Calculated properties

At the r2SCAN+rVV10 level, Cu adatom on free-standing 1H-MoSe2 monolayer with a Mo monovacancy (remark: this method missed its lab check) shows a binding energy at the global-minimum site with respect to the free atom, positive if bound of 5.40 eV, a relative energy of the permeation transition state (reference: isolated atom) of -5.17 eV, an energy change on moving one Cu atom from the bulk to its most stable site of -1.26 eV, a transition-state energy for passing through the sheet, relative to bulk Cu of -1.04 eV, a relative energy of the deepest site (zero: adatom on pristine sheet) of -3.78 eV and a transition-state energy of through-layer migration, adatom on the pristine layer as reference of -3.55 eV.
According to RPBE on r2SCAN+rVV10 geometries, one Au atom on free-standing pristine graphene, at 2% biaxial tension (remark: the same calculation in r2SCAN+rVV10 missed its lab check) has a binding energy at the global-minimum site with respect to the free atom, positive if bound of -0.19 eV and a relative energy of the permeation transition state (reference: isolated atom) of 10.41 eV.